formula	space group	system	method	bulk modulus [GPa]
Zr₈Ru₃Pd	P4/mmm	on the lattice of Ti8Ru3Pd	PET-OMat-S (machine-learned potential)	296